DFT results

unsupported 3-cation-layer (101) slab cleaved from ferroelectric o-ZrO2 (Pca21), polar c axis, bare surfaces, positive and negative faces defined by the polarization before relaxation / r2SCAN on r2SCAN+rVV10 geometries (remark: not checked against measurements) / energy of the crystal that it was cut from relative to the bulk monoclinic (P21/c) phase 50.0 meV per cation
unsupported 6-cation-layer (001) slab cleaved from ferroelectric o-Hf0.5Zr0.5O2 (Pca21), polar c axis, alternating Hf and Zr planes, 1 HCl adsorbed on each surface per 26 Å² cell, surfaces labeled by the as-cut polarization / one-shot HSE06 on r2SCAN+rVV10 orbitals and geometries (remark: not checked against measurements) / energy of the crystal that it was cut from relative to the bulk monoclinic (P21/c) phase 66.7 meV per cation
unsupported 3-cation-layer (100) slab cleaved from ferroelectric o-HfO2 (Pca21), bulk P ∥ c, clean slab / HSE06 on r2SCAN+rVV10 geometries (remark: not checked against measurements) / energy of the crystal that it was cut from relative to the bulk monoclinic (P21/c) phase 72.4 meV per cation